Computed values

We ran r2SCAN+rVV10 on Pca2₁ HfO₂ with Ca on 6.25% and Nb on 12.5% of the cation sites (fully relaxed, single Hf₂₆Nb₄Ca₂O₆₄ SQS) and found that its effective coordination number of niobium is 6.3, its average bond length of Nb is 2.038 Å, its effective coordination number of hafnium is 6.7, its average bond length of Hf is 2.128 Å, its effective coordination number of calcium is 6.8 and its average bond length of Ca is 2.291 Å.